cubic ordered In₀.₂₅Al₀.₇₅As (P4̄3m), Cu-on-Al substitution (Cu_Al), an ordered alloy, with the pure elements as reservoirs by r²SCAN with HSE06 band edges + a polaron self-interaction correction (remark: not checked against measurements) → energy of defect formation with the Fermi level at the gap centre 2.11 eV, favoured charge state with the Fermi energy at the middle of the band gap -1 e